When CsHF2 [Immm] is calculated with DFT-r2SCAN, the total magnetic moment per atom is 0.00 μB per atom.
We ran r2SCAN+rVV10 on Tl3SeI [R-3, rhombohedral] and found that its total magnetic moment per atom is 0.00 μB per atom.
We ran DFT-PBEsol on MgAl6Te2 [P-4m2] and found that its total magnetic moment per atom is 0.00 μB per atom.
When VTlOF4 [P2_1/c, monoclinic] is calculated with r2SCAN+rVV10, the total magnetic moment per atom is 0.00 μB per atom.